Computed values

| Compound | Space group | Case | Theory | Calculated band gap [eV] |
|---|---|---|---|---|
| AsFe3 | #221 | - | rVV10+SOC | 0.00 |
| Hf3RhS6 | R-3 | - | TM | 0.00 |
| Li3NbO4 (lithium orthoniobate) | #31 | - | rev-vdW-DF2 | 5.46 |
| ordered Sc0.6Ga0.4N | #71 | (010) facet, 4.4 Å film | LDA | 1.12 |